Within PBEsol on HSE06 geometries, an Ir interstitial defect (Ir_i) in monoclinic HfO2 (charge 0, spin 1/2, about C1 symmetry, nucleus: Ir with 4 O at 2.07 to 2.47 Å and 4 Hf at 2.51 to 2.83 Å, part of the defect and with the most spin) (remark: this charge is never the stable one) is found to have a Voronoi atomic spin population ρ of 0.498 electrons.